{"compound": "C_i at the 52.2° Σ75 (3 -4 0)/(2 -11 10) asymmetric GB in NiAl (CsCl type)", "system": "number 2 of 108 candidate sites, most stable first, ranked by a machine-learned force field, solute areal density 0.81 nm⁻²", "method": "PBEsol", "remark": "not checked against measurements; may depend on the cell's size", "segregation energy relative to the most stable site in bulk NiAl (negative if bound) [eV]": -1.79}
{"compound": "beta-Ga2O3", "space_group": "C2/m", "system": "vacancy of O next to a vacancy of O, on the O site with 3 Ga neighbours at a mean 1.91 Å and the O site with 3 Ga neighbours at a mean 1.87 Å, net spin 1 μB at charge +1 and 0 μB at charge 0, in a metastable form at charge 0", "method": "HISS", "remark": "one charge is never the lowest (negative U); such values missed their lab check", "vertical transition energy for radiative electron capture, initial charge state +1 [eV]": 0.08, "E_abs for electron photoemission to the conduction band from q = 0 (vertical) [eV]": 3.12}
{"compound": "in-plane Se divacancy in free-standing puckered monolayer GeSe", "method": "r²SCAN+rVV10", "most stable charge state for EF at midgap [e]": 0.00}
{"compound": "the reaction Mo(C6H6)(CO)3* → Mo(cyclo[CCHCHCHCHCH])(CO)3* + H* on Mo(110) precovered with 11.4 O per nm²", "system": "1.75 nm² cell", "method": "harmonic transition-state theory on RPBE//rev-vdW-DF2", "remark": "the layer rearranges into a higher form than its reference, and a lower one may exist; the layer has a lower arrangement that the search missed; the reactant is unbound in this method, so this means little", "log10(k1/s⁻¹), forward step, T = 200 °C": -5.6, "log10(k1/s⁻¹), forward step, T = 300 °C": -2.3, "log10(k1/s⁻¹), forward step, T = 400 °C": 0.0}